Computed values

AgNiO6Pd2 (#12), T/K = 300 | r2SCAN+U | median vg of heat-carrying phonons along the direction of lowest κ: 1.6 km/s | κ-weighted median phonon lifetime for transport along the least conductive direction: 9.1 ps
CrS6Ti2 (#12), T/K = 300 | r2SCAN+rVV10 | median vg of heat-carrying phonons along the direction of lowest κ: 1.9 km/s | κ-weighted median phonon lifetime for transport along the least conductive direction: 21 ps
Sr2Cu3O4Br2 (I4/mmm), at 600 K | r2SCAN | median vg of heat-carrying phonons along the direction of lowest κ: 1.7 km/s | κ-weighted median phonon lifetime for transport along the least conductive direction: 11 ps
Cu2O4W (#2), T/K = 300 | r2SCAN | median vg of heat-carrying phonons along the direction of lowest κ: 0.90 km/s | κ-weighted median phonon lifetime for transport along the least conductive direction: 6.6 ps
Ti2InN (P63/mmc), at 600 K | r2SCAN | median vg of heat-carrying phonons along the direction of lowest κ: 2.7 km/s | κ-weighted median phonon lifetime for transport along the least conductive direction: 21 ps
NiO6PbSe2 (#36), T/K = 300 | r2SCAN+U | median speed of heat-carrying phonons along the highest-κ direction: 1.4 km/s | median lifetime of phonons carrying heat along the best-conducting direction: 3.1 ps
BCuSe2 (#12), T/K = 600 | r2SCAN | median speed of heat-carrying phonons along the highest-κ direction: 1.6 km/s | median lifetime of phonons carrying heat along the best-conducting direction: 1.3 ps
PSiZn (#12), T/K = 600 | r2SCAN | median vg of heat-carrying phonons along the direction of lowest κ: 1.6 km/s | κ-weighted median phonon lifetime for transport along the least conductive direction: 6.4 ps
CuGdO3 (#62), T/K = 300 | r2SCAN | median vg of heat-carrying phonons along the direction of lowest κ: 1.9 km/s | κ-weighted median phonon lifetime for transport along the least conductive direction: 21 ps
CaNiO8Pd3 (#166), T/K = 300 | r2SCAN+U | median speed of heat-carrying phonons along the highest-κ direction: 3.3 km/s | median lifetime of phonons carrying heat along the best-conducting direction: 18 ps
V2O3F (Imma), at 300 K | r2SCAN+U | median speed of heat-carrying phonons along the highest-κ direction: 3.7 km/s | median lifetime of phonons carrying heat along the best-conducting direction: 6.9 ps
O3SnTi (#11), T/K = 300 | r2SCAN+rVV10 | median speed of heat-carrying phonons along the highest-κ direction: 2.1 km/s | median lifetime of phonons carrying heat along the best-conducting direction: 4.0 ps
GeMnO6Te (#149), T/K = 600 | r2SCAN+U | median speed of heat-carrying phonons along the highest-κ direction: 2.7 km/s | median lifetime of phonons carrying heat along the best-conducting direction: 4.7 ps
AgO8ScW2 (#15), T/K = 300 | r2SCAN | median vg of heat-carrying phonons along the direction of lowest κ: 1.8 km/s | κ-weighted median phonon lifetime for transport along the least conductive direction: 11 ps
AsCuFeO6 (#15), T/K = 600 | r2SCAN+U | median speed of heat-carrying phonons along the highest-κ direction: 3.0 km/s | median lifetime of phonons carrying heat along the best-conducting direction: 3.8 ps
AsNdOZn (#129), T/K = 600 | r2SCAN | median vg of heat-carrying phonons along the direction of lowest κ: 1.9 km/s | κ-weighted median phonon lifetime for transport along the least conductive direction: 18 ps
Ga2S2Se2Sr (#66), T/K = 600 | r2SCAN+rVV10 | median speed of heat-carrying phonons along the highest-κ direction: 1.6 km/s | median lifetime of phonons carrying heat along the best-conducting direction: 5.3 ps
CaFS2Sn (#129), T/K = 300 | r2SCAN+rVV10 | median vg of heat-carrying phonons along the direction of lowest κ: 1.6 km/s | κ-weighted median phonon lifetime for transport along the least conductive direction: 61 ps
paraelectric SbSI (Pnma), at 300 K | r2SCAN+rVV10 | median vg of heat-carrying phonons along the direction of lowest κ: 0.88 km/s | κ-weighted median phonon lifetime for transport along the least conductive direction: 12 ps
O9Te4 (#148), T/K = 300 | r2SCAN+rVV10 | median vg of heat-carrying phonons along the direction of lowest κ: 1.4 km/s | κ-weighted median phonon lifetime for transport along the least conductive direction: 22 ps
MnTe3Zr (#11), T/K = 300 | r2SCAN+rVV10 | median speed of heat-carrying phonons along the highest-κ direction: 1.3 km/s | median lifetime of phonons carrying heat along the best-conducting direction: 7.4 ps
barium tetragermanate (BaGe4O9) (#150), T/K = 300 | r2SCAN | median vg of heat-carrying phonons along the direction of lowest κ: 1.8 km/s | κ-weighted median phonon lifetime for transport along the least conductive direction: 12 ps
BaBe2(BO3)2 (Fddd), at 300 K | r2SCAN | median speed of heat-carrying phonons along the highest-κ direction: 2.9 km/s | median lifetime of phonons carrying heat along the best-conducting direction: 1.7 ps
Co2O3Te (#15), T/K = 600 | r2SCAN+U | median vg of heat-carrying phonons along the direction of lowest κ: 1.1 km/s | κ-weighted median phonon lifetime for transport along the least conductive direction: 2.0 ps
Bi2BrLuO4 (#123), T/K = 600 | r2SCAN | median speed of heat-carrying phonons along the highest-κ direction: 2.0 km/s | median lifetime of phonons carrying heat along the best-conducting direction: 5.1 ps
MgTiO3 (P-1), at 300 K | r2SCAN | median vg of heat-carrying phonons along the direction of lowest κ: 2.2 km/s | κ-weighted median phonon lifetime for transport along the least conductive direction: 14 ps
Mo3Se6Te2W (#187), T/K = 300 | r2SCAN+rVV10 | median vg of heat-carrying phonons along the direction of lowest κ: 1.2 km/s | κ-weighted median phonon lifetime for transport along the least conductive direction: 110 ps
Sb2ScZr3 (#107), T/K = 300 | r2SCAN | median speed of heat-carrying phonons along the highest-κ direction: 1.8 km/s | median lifetime of phonons carrying heat along the best-conducting direction: 9.0 ps
As2HgO6 (#162), T/K = 600 | r2SCAN | median speed of heat-carrying phonons along the highest-κ direction: 2.3 km/s | median lifetime of phonons carrying heat along the best-conducting direction: 1.2 ps
lanthanum yttrium sulfide (LaYS3) (#62), T/K = 600 | r2SCAN | median speed of heat-carrying phonons along the highest-κ direction: 2.2 km/s | median lifetime of phonons carrying heat along the best-conducting direction: 2.4 ps
IO6RbSn (#182), T/K = 300 | r2SCAN | median vg of heat-carrying phonons along the direction of lowest κ: 1.3 km/s | κ-weighted median phonon lifetime for transport along the least conductive direction: 13 ps
Cr3C2 (Pnma), at 300 K | r2SCAN | median speed of heat-carrying phonons along the highest-κ direction: 3.5 km/s | median lifetime of phonons carrying heat along the best-conducting direction: 7.1 ps